Compound & Space group & Case & Method & Remark & Result \\
\hline
TiHfZr2 & Cmmm, orthorhombic & - & PET-MAD-S 1.6 (machine-learned potential) & - & lowest optical phonon at the zone centre (negative if imaginary) 59.94 cm⁻¹ \\
FeNiO3 & R-3, rhombohedral & - & GGA-PBEsol & doubtful & lowest optical phonon at the zone centre (negative if imaginary) 209.7 cm⁻¹ \\
SnGe2STe2 & P3m1, trigonal & at p = 4 GPa & GGA-PBEsol & - & lowest optical phonon at the zone centre (negative if imaginary) 69.77 cm⁻¹ \\
AgIrS2 & P-3m1, trigonal & lattice parameters set to NaIrS2 values & GGA-PBEsol & - & lowest optical phonon at the zone centre (negative if imaginary) -36.81 cm⁻¹ \\
WPt3In2 & P4/mmm, tetragonal & lattice parameters set to WNi3In2 values & HSE06 & - & lowest optical phonon at the zone centre (negative if imaginary) 85.87 cm⁻¹ \\
ScPd2Ga & P4/mmm, tetragonal & - & HSE12 & - & lowest optical phonon at the zone centre (negative if imaginary) 93.03 cm⁻¹ \\
AlSiP & P3m1, trigonal & - & r²SCAN & - & lowest optical phonon at the zone centre (negative if imaginary) 100.4 cm⁻¹; mean lattice thermal conductivity at 300 K 92.76 W/(m K); lattice thermal conductivity across the c axis at 300 K 96.91 W/(m K); lattice thermal conductivity along the c axis at 300 K 84.47 W/(m K); mean lattice thermal conductivity at 300 K with a single isotope of each element 94.33 W/(m K) \\
InSnSb & F-43m, cubic & - & GGA-PBEsol & - & lowest optical phonon at the zone centre (negative if imaginary) 71.06 cm⁻¹ \\
W2VB4 & Immm, orthorhombic & - & r²SCAN & - & lowest optical phonon at the zone centre (negative if imaginary) 147.4 cm⁻¹ \\
chalcopyrite zinc germanium diarsenide & - & +3.6% isotropic strain within the (001) plane & GGA-PBEsol & - & lowest optical phonon at the zone centre (negative if imaginary) 67.51 cm⁻¹ \\
Mo2TiSi3 & Amm2, orthorhombic & ε_[010] = -0.75%, uniaxial & MACE-MPA-0 (machine-learned potential) & - & lowest optical phonon at the zone centre (negative if imaginary) 104.1 cm⁻¹ \\
InAlCl6 & C2, monoclinic & +1% isotropic strain within the (001) plane & r2SCAN+D3(BJ) & - & lowest optical phonon at the zone centre (negative if imaginary) 83.49 cm⁻¹ \\
Fe4Al3 & I4/mmm, tetragonal & ε_[001] = +4.5%, uniaxial & GGA-PBEsol & - & lowest optical phonon at the zone centre (negative if imaginary) 118.3 cm⁻¹ \\
InGa3N4 & R3m, rhombohedral & strained +2.25% in shear between [1-100] and [11-20] & HSE06 & - & lowest optical phonon at the zone centre (negative if imaginary) 78.56 cm⁻¹ \\
AgCuCdSiTe4 & I-4, tetragonal & +2% isotropic strain within the (110) plane & HSE06 & - & lowest optical phonon at the zone centre (negative if imaginary) 38.54 cm⁻¹ \\
Sn2S3Se & P-1, triclinic & -0.8% isotropic strain within the (100) plane & CHGNet 0.3.0+D3(BJ) (machine-learned potential) & - & lowest optical phonon at the zone centre (negative if imaginary) 40.62 cm⁻¹ \\
yttrium dialuminide & P6/mmm, hexagonal & +1% isotropic strain within the (0001) plane & r²SCAN & - & lowest optical phonon at the zone centre (negative if imaginary) 164.7 cm⁻¹ \\
BaIr2As2 & I4/mmm & - & PET-OMat-S (machine-learned potential) & - & lowest optical phonon at the zone centre (negative if imaginary) 70.78 cm⁻¹ \\
Rb2KTeH & P4/mmm, tetragonal & ε_[100] = +1%, uniaxial & r2SCAN+D3(BJ)-ATM & - & lowest optical phonon at the zone centre (negative if imaginary) 42.98 cm⁻¹; mean electronic relative permittivity 3.588; long-wavelength refractive index (mean over directions) 1.894 \\
RbCrS2 & R3m, rhombohedral & - & SevenNet-l3i5 (machine-learned potential) & - & lowest optical phonon at the zone centre (negative if imaginary) 77.36 cm⁻¹ \\
SrCu2O2 & I41/amd & - & GGA-PBEsol & - & lowest optical phonon at the zone centre (negative if imaginary) 51.95 cm⁻¹; mean lattice thermal conductivity at 300 K 2.240 W/(m K); lattice thermal conductivity across the c axis at 300 K 2.118 W/(m K); lattice thermal conductivity along the c axis at 300 K 2.485 W/(m K); mean lattice thermal conductivity at 300 K with a single isotope of each element 2.247 W/(m K) \\
Cs4AuHCl2 & P2/m, monoclinic & ε_[010] = +0.5%, uniaxial & PET-MAD-S 1.6 (machine-learned potential) & - & lowest optical phonon at the zone centre (negative if imaginary) 25.00 cm⁻¹ \\
Pd3In2 & I4/mmm, tetragonal & - & GGA-PBEsol & - & lowest optical phonon at the zone centre (negative if imaginary) 87.98 cm⁻¹ \\
NiPd2In3 & P-3m1 & - & HSE06 & - & lowest optical phonon at the zone centre (negative if imaginary) 60.73 cm⁻¹ \\
CsKLi4AsP & Pmm2, orthorhombic & lattice parameters set to CsRbLi4AsP values & r²SCAN & - & lowest optical phonon at the zone centre (negative if imaginary) 46.38 cm⁻¹ \\
Nb4Mo3Ir & Pmmm, orthorhombic & - & GGA-PBEsol & - & lowest optical phonon at the zone centre (negative if imaginary) 96.73 cm⁻¹ \\
Ni3Sn4 & C2/m & - & r²SCAN & - & lowest optical phonon at the zone centre (negative if imaginary) 96.77 cm⁻¹ \\
La4S2TeSeH4 & C2/m, monoclinic & +2.4% isotropic strain within the (001) plane & r²SCAN & - & lowest optical phonon at the zone centre (negative if imaginary) 78.19 cm⁻¹; mean electronic relative permittivity 7.207; long-wavelength refractive index (mean over directions) 2.685 \\
TlMgZnBO3Br2 & R3 & - & SevenNet-l3i5 (machine-learned potential) & - & lowest optical phonon at the zone centre (negative if imaginary) 27.74 cm⁻¹ \\
TaWMoRu & F-43m, cubic & - & LDA & - & lowest optical phonon at the zone centre (negative if imaginary) 122.8 cm⁻¹ \\
Hf3Fe2Ni & P4/mmm, tetragonal & - & GGA-PBEsol & - & lowest optical phonon at the zone centre (negative if imaginary) 62.58 cm⁻¹ \\
TaNbMo6 & P4/mmm & +2% biaxial strain in the (100) plane, other dimensions held & PET-MAD-S 1.6 (machine-learned potential) & - & lowest optical phonon at the zone centre (negative if imaginary) 104.3 cm⁻¹ \\